amorphous SiO2 with 4.1 OH per nm², TiCl4 adsorbed on a full inhibitor layer of acetic acid (bound by AcOH + OH* → C2H3O2* + H2O; 3.4 per nm²), less one molecule per cell,, 1.45 nm² cell, gas at 10 Pa by transition-state theory on HSE06-D3(BJ)//r²SCAN+rVV10 (remark: not checked against measurements; one patch of a glass that a learned potential made; the slab has a lower form; with estimated vibrations) => lg θ<sub>eq</sub> for molecular adsorption at 250 °C, with no reactions considered -4.5